Crystal  Space group  System  Theory  Remark  Result
orthorhombic WMoIrCo5  No. 38  -  vdW-DF-cx  -  DOS within ~0.4 eV of E_F 0.920 states/eV per atom; spin polarisation near the Fermi level -1.11 %; highest spin moment of any atom 0.508 μB
monoclinic ordered MoSe0.5Te1.5  No. 11  -  rev-vdW-DF2  -  DOS within ~0.4 eV of E_F 0.369 states/eV per atom
trigonal NbWSe3Te  No. 156  -  DFT-r2SCAN  doubtful  DOS within ~0.4 eV of E_F 0.425 states/eV per atom
cubic Ba2PrSbO6  No. 225  -  revTPSS  doubtful: the cells may be in different spin or electronic states, so their differences needn't come from the stated change  DOS within ~0.4 eV of E_F 0.428 states/eV per atom; spin polarisation near the Fermi level 99.90 %; highest spin moment of any atom 1.898 μB
Pt  -  Zn on a lattice site (Zn_Pt), 1 in every 27 substituted  optB88-vdW  -  DOS within ~0.4 eV of E_F 1.320 states/eV per atom
GeSi3C6  Cm  -  DFT-r2SCAN  -  DOS within ~0.4 eV of E_F 0.112 states/eV per atom
Mo3Ni2  C2/m  -  DFT-PBEsol  -  DOS within ~0.4 eV of E_F 0.658 states/eV per atom
Cu  Fm-3m  Ag substituting for Cu, 1 in 27  DFT-r2SCAN  -  DOS within ~0.4 eV of E_F 0.271 states/eV per atom
orthorhombic TaRe  No. 65  Hf-for-Ta substitution (Hf_Ta), 1 in every 16 substituted  DFT-r2SCAN  -  DOS within ~0.4 eV of E_F 0.461 states/eV per atom
trigonal Ta2W2Se5Te3  No. 156  neutral Te-on-W antisite (Te_W) (next to 6 Se), 36-atom simulation cell  PBE+D3(BJ)  -  DOS within ~0.4 eV of E_F 0.429 states/eV per atom
B2 ScCu  Pm-3m  -  DFT (LDA)  -  DOS within ~0.4 eV of E_F 0.798 states/eV per atom
WVS4  P-6m2  neutral V interstitial, 24-atom cell  r2SCAN+D3(BJ)  doubtful: the cells may differ in a second way, such as a distortion that only some of them made, so their differences needn't come from the stated change  DOS within ~0.4 eV of E_F 0.290 states/eV per atom